[LDA] vaesite (NiS2), +1% biaxial strain in the (001) plane: DOS within ~0.4 eV of E_F = 0.687 states/eV per atom, E_strained − E_unstrained = 1.711 meV/atom, mean in-plane stress σ_∥ (positive = tensile) = 1.997 GPa
[LDA] LiInO (C2/m): DOS within ~0.4 eV of E_F = 0.139 states/eV per atom
[LAK] Ru2Pd5Ge2Si2 (P3m1): DOS within ~0.4 eV of E_F = 0.451 states/eV per atom
[PBE] β-tin Ge: DOS within ~0.4 eV of E_F = 0.388 states/eV per atom
[PBE] CuMgO2 (Cm): DOS within ~0.4 eV of E_F = 0.596 states/eV per atom, spin polarization near the Fermi level = -48.24 %, max. atomic spin moment m_s = 0.545 μ_B
[LDA] Ni5Pd2 (R-3m), spins ferromagnetic (remark: doubtful: the average over energy may be far from the value at the Fermi level itself, and can even change the other way): DOS within ~0.4 eV of E_F = 1.518 states/eV per atom
[PBE] Pt2FeRe (Pmmm), on the lattice of MnFePt2: DOS within ~0.4 eV of E_F = 1.111 states/eV per atom, max. atomic spin moment m_s = 2.723 μ_B
[PBE] spinel Ti2LiS4 (remark: doubtful): DOS within ~0.4 eV of E_F = 0.509 states/eV per atom
[LDA] ordered W0.5Mo0.5Te2 (Pm): DOS within ~0.4 eV of E_F = 0.341 states/eV per atom
[PBEsol] PtMn3Te4 (C2/m), spins alternating (010) planes: DOS within ~0.4 eV of E_F = 0.790 states/eV per atom, max. atomic spin moment m_s = 3.324 μ_B, ΔE vs. FM start = 20.78 meV per Mn atom
[PBEsol] Al2ZnNiBe2 (Pm): DOS within ~0.4 eV of E_F = 0.326 states/eV per atom
[WC] Hf3NbSe8 (Pm-3m), at 4.5 GPa (remark: doubtful: the average over energy may be far from the value at the Fermi level itself, and can even change the other way): DOS within ~0.4 eV of E_F = 0.607 states/eV per atom
[PBEsol] Ni3Pt4Fe7 (Pm): DOS within ~0.4 eV of E_F = 0.773 states/eV per atom, spin polarization near the Fermi level = -31.23 %, max. atomic spin moment m_s = 2.778 μ_B
[PBE+D3(BJ)] ordered MoReS3.5Se0.5 (P3m1): DOS within ~0.4 eV of E_F = 0.406 states/eV per atom
[PBEsol] Rh3Ir3HfAs4 (Amm2), -1% biaxial strain in the (100) plane: DOS within ~0.4 eV of E_F = 0.512 states/eV per atom
[PBE+D3(BJ)] PtP2 (P-3m1): DOS within ~0.4 eV of E_F = 0.370 states/eV per atom